First-principles data

ωB97X-D3(BJ) gives gaseous GeH3(OH)⁻ (doublet, anion of: hydroxygermane) (remark: the ion is at best metastable) a largest ∠H–Ge–O of 155 degrees.